{"formula": "gaseous bis(pentamethylcyclopentadienyl)strontium (Sr(C5Me5)2)", "case": "C atom (bonded to 3 H and C; one of 10 alike), isolated molecule", "xc": "HSE06 ΔSCF on r2SCAN+rVV10 geometries", "remark": "its lab check passed, but lacked some of these elements", "C 1s ionization potential (IP, relative to vacuum, aligned to one experimental line) [eV]": 290.19, "ΔEB(C 1s) relative to C bound to 4 H in CH4(g) [eV]": -0.65}
{"formula": "Ir(111) with one fcc-bound O atom per four top-layer Ir atoms (2×2 periodicity)", "case": "C atom (bonded to H, 2 C and Mg, and to Ir of the surface) of intact adsorbed MgCp2, coverage 0.98 per nm²", "xc": "RPBE ΔSCF on r2SCAN+rVV10 geometries", "remark": "its lab check passed, but had no case like this; partly dissociated, with a bond stretched by over 18%", "C 1s binding energy (referenced to the Fermi level, calibrated to one measured line) [eV]": 284.01}
{"formula": "bare CoSi2(111) slab whose topmost trilayer is Si–Co–Si", "case": "C atom (bonded to O and 2 C, and to Co of the surface) of intact adsorbed hexafluoroacetylacetone (enol), coverage 0.91 per nm²", "xc": "RPBE ΔSCF on r2SCAN+rVV10 geometries", "remark": "its lab check passed, but had no case like this", "C 1s binding energy (referenced to the Fermi level, calibrated to one measured line) [eV]": 285.74}
{"formula": "bare Ru(0001) slab", "case": "C atom (bonded to 2 H, N and C; one of 2 alike) of intact adsorbed trimethyl(pyrrolidino)silane, coverage 0.99 per nm²", "xc": "PBEsol ΔSCF on r2SCAN+rVV10 geometries", "remark": "its lab check passed, but had no case like this", "C 1s binding energy (referenced to the Fermi level, calibrated to one measured line) [eV]": 285.49}
{"formula": "gaseous (2,4-dimethylpentadienyl)(ethylcyclopentadienyl)ruthenium (Ru(EtCp)(dmpd))", "case": "C atom (bonded to H, 2 C and Ru; C-C 1.43 Å, C-Ru 2.22 Å; one of 2 alike), isolated molecule", "xc": "r2SCAN ΔSCF on r2SCAN+rVV10 geometries", "remark": "its lab check passed, but lacked some of these elements", "C 1s ionization potential (IP, relative to vacuum, aligned to one experimental line) [eV]": 289.78, "ΔEB(C 1s) relative to C bound to 4 H in CH4(g) [eV]": -1.06, "initial-state C 1s chemical shift referenced to C bonded to 4 H atoms in the free CH4 molecule [eV]": 0.82, "screening term in ΔEB(C 1s) relative to C bound to 4 H in CH4(g) [eV]": -1.88}
{"formula": "β-Si3N4(0001) with 6.0 F and 6.0 NH per nm²", "case": "C atom (in CH3; bonded to 3 H, and to Si of the surface) of reacted AlMe3 (split into C2H6AlF (with F from the slab, with no bond to the surface) and CH3 (on Si)), coverage 0.67 per nm²", "xc": "r2SCAN ΔSCF on r2SCAN+rVV10 geometries", "remark": "its lab check passed, but had no case like this; other products may be lower", "C 1s XPS binding energy referred to the vacuum level of the surface before adsorption and calibrated to a single measured peak [eV]": 289.82}
{"formula": "clean MgO(100)", "case": "C atom (in C2H3O2; bonded to 3 H and C) of reacted acetic acid (split into C2H3O2 (on Mg) and H (on O)), coverage 0.71 per nm²", "xc": "HSE06 ΔSCF on r2SCAN+rVV10 geometries", "remark": "other products may be lower", "C 1s XPS binding energy referred to the vacuum level of the surface before adsorption and calibrated to a single measured peak [eV]": 289.87}
{"formula": "α-cristobalite SiO2(101) surface with 4.9 single silanol groups per nm²", "case": "C atom (in C8H12Ir; bonded to H, 2 C and Ir; one of 4 alike) of the adsorbed product of the step O-H* + Ir(EtCp)(cod) → O-Ir(cod)* + EtCpH (cod = 1,5-cyclooctadiene), coverage 0.61 per nm²", "xc": "HSE06 ΔSCF on r2SCAN+rVV10 geometries", "remark": "its lab check passed, but had no case like this; the product may have lower forms", "C 1s XPS binding energy referred to the vacuum level of the surface before adsorption and calibrated to a single measured peak [eV]": 290.03}
{"formula": "clean α-Al2O3(0001)", "case": "C atom (bonded to 2 O, and to O of the surface) of intact adsorbed CO2, coverage 0.73 per nm²", "xc": "r2SCAN ΔSCF on r2SCAN+rVV10 geometries", "remark": "less sure, as electrons probably drifted into a level that the hole pulls down", "C 1s XPS binding energy referred to the vacuum level of the surface before adsorption and calibrated to a single measured peak [eV]": 295.84}
{"formula": "(NH2 + H)/Si(100)-(2×1) (one pair per dimer, all NH2 on one side of the row)", "case": "C atom (in C9H24HfN3; bonded to 3 H and C; one of 3 alike) of the adsorbed product of the step N-H* + Hf(NEtMe)4 → N-Hf(NEtMe)3* + HNEtMe, coverage 0.85 per nm²", "xc": "HSE06 ΔSCF on r2SCAN+rVV10 geometries", "remark": "its lab check passed, but had no case like this; the product may have lower forms", "C 1s XPS binding energy referred to the vacuum level of the surface before adsorption and calibrated to a single measured peak [eV]": 289.13}
{"formula": "Si0.5Ge0.5(100)-(2×1), with one H on each dimer atom", "case": "C atom (in C4H9O; bonded to 2 H and 2 C; one of 2 alike) of reacted butanal (turned into C4H9O (with H from the slab, on Si)), coverage 0.82 per nm²", "xc": "r2SCAN ΔSCF on r2SCAN+rVV10 geometries", "remark": "one random arrangement of the alloy; other products may be lower", "C 1s XPS binding energy referred to the vacuum level of the surface before adsorption and calibrated to a single measured peak [eV]": 289.20}
{"formula": "hydroxylated monoclinic HfO2(-111), with 2.3 terminal OH and 2.3 bridging OH per nm²", "case": "C atom (in C8H20HfN2; bonded to 3 H and C; one of 4 alike) of the adsorbed product of the step O-H* + O-Hf(NEt2)3* → (O)2Hf(NEt2)2* + HNEt2 (earlier: Hf(NEt2)4 binds at O-H and loses NEt2 as HNEt2), coverage 0.76 per nm²", "xc": "HSE06 ΔSCF on r2SCAN+rVV10 geometries", "remark": "its lab check passed, but had no case like this; the product may have lower forms", "C 1s XPS binding energy referred to the vacuum level of the surface before adsorption and calibrated to a single measured peak [eV]": 289.81}
{"formula": "gaseous (tert-butyl)tris(dimethylamido)tin (Sn(tBu)(NMe2)3)", "case": "C atom (bonded to 3 C and Sn), isolated molecule", "xc": "HSE06 ΔSCF on r2SCAN+rVV10 geometries", "C 1s ionization potential (IP, relative to vacuum, aligned to one experimental line) [eV]": 290.12, "ΔEB(C 1s) relative to C bound to 4 H in CH4(g) [eV]": -0.72}
{"formula": "Mo(110) surface with a 1/2 ML (2×1) oxygen overlayer in threefold sites", "case": "C atom (bonded to 3 H and N; one of 2 alike) of intact adsorbed 1,3-dimethylimidazol-2-ylidene, coverage 0.89 per nm²", "xc": "RPBE ΔSCF on r2SCAN+rVV10 geometries", "remark": "its lab check passed, but had no case like this", "C 1s binding energy (referenced to the Fermi level, calibrated to one measured line) [eV]": 286.15}
{"formula": "clean TiN(100)", "case": "C atom (bonded to 3 H and C; one of 3 alike) of intact adsorbed AlEt3, coverage 0.86 per nm²", "xc": "PBEsol ΔSCF on r2SCAN+rVV10 geometries", "remark": "its lab check passed, but had no case like this; the hole is probably overscreened in this small cell", "C 1s binding energy (referenced to the Fermi level, calibrated to one measured line) [eV]": 285.53}
{"formula": "clean GaN(10-10)", "case": "C atom (in C6H18HfN3; bonded to 3 H and N; one of 6 alike) of the adsorbed product of the step Hf(NMe2)4 → Hf(NMe2)3* + NMe2*, coverage 1.01 per nm²", "xc": "PBEsol ΔSCF on r2SCAN+rVV10 geometries", "remark": "its lab check passed, but had no case like this; the product may have lower forms", "C 1s XPS binding energy referred to the vacuum level of the surface before adsorption and calibrated to a single measured peak [eV]": 291.32}